Calculated properties

Q: What does optB88-vdW//rev-vdW-DF2 give for PF3* on I-precovered Ru(0001), 2.5 I nm⁻² (surface cell area 1.59 nm²) (remark: the same calculation in rev-vdW-DF2 missed its lab check on clean surfaces; the layer rearranges into a lower form than its reference; the search may have missed a lower arrangement of the layer; the clean surface's cell may differ in width)?
A: The ΔE_ads relative to the clean surface (positive = weaker adsorption) is -0.08 eV.

Q: What does optB88-vdW//rev-vdW-DF2 give for Mo(CH2CHCH2)Cp(CO)2 adsorbed on Mo(110) precovered with 1.7 (Cp) per nm² (surface cell area 1.75 nm²) (remark: the same calculation in rev-vdW-DF2 missed its lab check on clean surfaces; an adsorbed state may be short-lived; it may split as it lands)?
A: The ΔE_ads relative to the clean surface (positive = weaker adsorption) is 0.03 eV.